Calculated properties

Within PBEsol on HSE06 geometries, Mn on Ga's site next to S on N's site in wurtzite GaN (P63mc) (charge 0, spin 5/2, about Cs symmetry, nucleus: Ga with 4 N at 1.91 to 1.96 Å, 3.22 Å from the atom with the most spin, mean of 2 alike) is found to have an e²qQ/h for ⁶⁹Ga of -9.10 MHz and a N↑ − N↓ in the atom's Voronoi cell of 0.012 electrons.